First-principles data

An O atom (bonded to 1 In, 1 Ga and 1 Zn; 3.68 Å from the defect) at interstitial H (charge -1; as a hydroxyl; nearest metals Zn at 2.5 Å, In at 2.7 Å, Zn at 2.7 Å, Ga at 3.0 Å and Zn at 3.2 Å) in amorphous InGaZnO$_{4}$ with a low mass density of 5.24 g cm⁻³ was studied in r2SCAN (remark: such values missed their lab check; a learned potential made the glass; metals trap two of the electrons, and in HSE06 such forms are almost never as stable as charge +1; includes a lasting rearrangement of the glass), where its NQCC C_Q for ¹⁷O equals 4.93 MHz and its EFG asymmetry parameter η equals 0.41.